Computed values

amorphous SiO2 with 4.1 OH per nm², C atom (in C2H6NSi; bonded to 2 H, N and Si) of the adsorbed product of the step O-SiH(NMe2)2* → O-SiH(NMeCH2)* + HNMe2 (earlier: SiH(NMe2)3 binds at O-H and loses NMe2 as HNMe2), coverage 0.69 per nm² by r2SCAN on r2SCAN+rVV10 geometries (remark: one small patch, and a learned potential made the glass; the surface is metastable, as it has a lower form; the product may have lower forms) -> Bader charge of C (ground state) -0.39 e, Bader charge of C (with the core hole, counting its charge) -1.06 e, adsorbate's gain of Bader electrons with the core hole (which overstates the charge transfer) 0.11